Compound & Space group & Case & Method & Remark & Result & observed \\
\hline
hexagonal Ir$_2$K$_3$O$_9$Zr & P6$_3$/mmc, no. 194 & for T = 600 K & r2SCAN & - & lattice thermal conductivity along the a axis 1.9 W m⁻¹ K⁻¹; LTC along the b-axis 1.9 W m⁻¹ K⁻¹; κ$_L$ along c 2.3 W m⁻¹ K⁻¹ & - \\
triclinic ordered Hf$_{0.25}$Zr$_{0.75}$O$_2$ & P$\bar{1}$, no. 2 & for T = 600 K & r2SCAN & - & percentage ratio of third-order to harmonic forces under classical thermal sampling 17; four-phonon percentage of the total scattering rate of heat-carrying phonons 7; tunnelling contribution as a percentage of thermal conductivity 19 & - \\
monoclinic Ba$_2$FNbO$_9$P$_2$ & P2$_1$, no. 4 & - & r2SCAN & - & peak center of the strongest Raman line 858 cm⁻¹; percentage of the total Raman spectral area in the strongest line 13; Raman efficiency (strongest line) 50 ×10⁻⁹ per cm per sr; total Raman efficiency S$_{tot}$ 390 ×10⁻⁹ per cm per sr; orientationally averaged clamped-ion permittivity 2.94 & - \\
TaFeRu2 & Fm-3m & - & PBEsol & - & spin-resolved e-ph coupling parameter λ (minority spin) 0.40; transport e-ph coupling strength of minority-spin electrons 0.42 & - \\
Ba2MnZrSe5 & Cmc21 & at 300 K & r2SCAN+rVV10 & - & κ$_{lat}$ 1.3 W m⁻¹ K⁻¹; lattice thermal conductivity κ$_l$ in the absence of isotopic disorder 1.3 W m⁻¹ K⁻¹; lattice thermal conductivity including grain-boundary scattering (100 nm grains) 1.0 W m⁻¹ K⁻¹; lattice heat diffusivity 0.89 mm²/s; volumetric heat capacity at constant volume 1.42 MJ/(m³ K); C$_v$-weighted anharmonic phonon linewidth as % of frequency 3.0 & - \\
cubic GaMgRhTi & F$\bar{4}$3m, no. 216 & - & r2SCAN & - & d$_{NN}$(Mg–Ga) 2.69 Å; d$_{NN}$(Mg–Ti) 2.69 Å; d$_{NN}$(Ti–Rh) 2.69 Å & - \\
cubic ordered Mg$_{0.25}$Hg$_{0.75}$Te & P$\bar{4}$3m, no. 215 & - & r2SCAN + spin-orbit coupling & The undoped crystal's own electrons and holes change the coefficient by 10 μV/K or more up to 10¹⁸ per cm³ at 300 K, up to 10¹⁹ at 600 K and up to 10¹⁹ at 900 K, and the second set's often at heavier doping and lower temperature too. Those values, of which some even have their sign reversed, hang on the gap, and on giving electrons and holes the same relaxation time. r2SCAN usually makes a gap too narrow. HSE06 gives these bands a gap of 0.48 eV & intrinsic Seebeck coefficient at room temperature -214 μV K⁻¹; intrinsic Seebeck coefficient at 600 K -122 μV K⁻¹; intrinsic Seebeck coefficient at 900 K -94 μV K⁻¹ & - \\
monoclinic BiErSe$_3$ & P2$_1$/m, no. 11 & - & r2SCAN+rVV10 & - & atomic volume 29 A^3/atom & - \\
NaCl-type scandium monophosphide & - & electron transport & r2SCAN + spin-orbit coupling & The undoped crystal's own electrons and holes change the coefficient by 10 μV/K or more up to 10²¹ per cm³ at 300 K, up to 10²¹ at 600 K and up to 10²¹ at 900 K, and the second set's often at heavier doping and lower temperature too. Those values hang on the overlap, and on giving electrons and holes the same relaxation time. r2SCAN can close a real gap. HSE06 gives these bands no gap & maximum power factor divided by relaxation time at room temperature 0.73 ×10¹⁰ W/(m K² s); maximum power factor divided by relaxation time at 600 K 2.9 ×10¹⁰ W/(m K² s); maximum power factor divided by relaxation time at 900 K 6.2 ×10¹⁰ W/(m K² s) & - \\
potassium chloroplatinite & P4/mmm & - & r2SCAN and r2SCAN+rVV10 & - & electronic part of the relative permittivity (ε$_{el}$) 2.74; ionic part of the relative permittivity 1.91; real part of the refractive index 1.66; optical birefringence 0.116; electronic zero-frequency reflectivity R(0) 0.061; electronic polarizability volume 17.2 Å³ per formula unit & refractive index = 1.67 (tetragonal, at 589 nm, greatest principal value) \\
MgAl2Se4 & I-4 & - & r2SCAN+rVV10 and r2SCAN & - & maximum squared thickness-shear coupling factor 2.0 %; largest effective e$_{31}$ of a substrate-clamped film 0.23 C m⁻²; maximum energy harvesting figure of merit 0.76 GPa & - \\
orthorhombic CaIn$_4$Ir & Pmma, no. 51 & - & r2SCAN + spin-orbit coupling & The undoped crystal's own electrons and holes change the coefficient by 10 μV/K or more up to 10²¹ per cm³ at 300 K, up to 10²¹ at 600 K and up to 10²¹ at 900 K, and the second set's often at heavier doping and lower temperature too. Those values, of which some even have their sign reversed, hang on the overlap, and on giving electrons and holes the same relaxation time. HSE06 gives these bands no gap & intrinsic c-axis conductivity normalised by the relaxation time τ at room temperature 180 ×10¹⁸ per Ω m s; intrinsic c-axis conductivity normalised by the relaxation time τ at 600 K 180 ×10¹⁸ per Ω m s; intrinsic c-axis conductivity normalised by the relaxation time τ at 900 K 180 ×10¹⁸ per Ω m s & - \\